Computed values

- AlIrLiNb (#131): DFT (LDA) (remark: doubtful: it includes the strain energy of another functional's geometry) energy relative to the F-43m order 164.2 meV/atom
- IrRhZnAl (P4222): rev-vdW-DF2 (remark: doubtful: it includes the strain energy of another functional's geometry) energy relative to the F-43m order 2.178 meV/atom